transition-state theory on ωB97M-V//PBE0-D3(BJ) run on gas-phase reaction Ir(iPr-amd)(C2H4)2 + NH3 → Ir(NH2)(C2H4)2 + HiPr-amd, iPr-amd: N,N'-diisopropylacetamidinato (remark: not checked against measurements; the saddle lies below the separated products; the barrier from the reactants' complex may be much higher) finished: log10 of the pseudo-first-order rate constant in s⁻¹ at 100 Pa of co-reactant and 200 °C = -5.4, log10 of the pseudo-first-order rate constant in s⁻¹ at 100 Pa of co-reactant and 300 °C = -2.7, log10 of the pseudo-first-order rate constant in s⁻¹ at 100 Pa of co-reactant and 400 °C = -0.8
transition-state theory on ωB97M-V//PBE0-D3(BJ) run on the gas-phase reaction Rh(acac)(cod) + H2 → RhH(cod) + Hacac, acac: acetylacetonato, cod: 1,5-cyclooctadiene (remark: not checked against measurements; the saddle lies below the separated products; oxidative addition wasn't searched) finished: log10 of the pseudo-first-order rate constant in s⁻¹ at 100 Pa of co-reactant and 200 °C = -8.2, log10 of the pseudo-first-order rate constant in s⁻¹ at 100 Pa of co-reactant and 300 °C = -6.0, log10 of the pseudo-first-order rate constant in s⁻¹ at 100 Pa of co-reactant and 400 °C = -4.5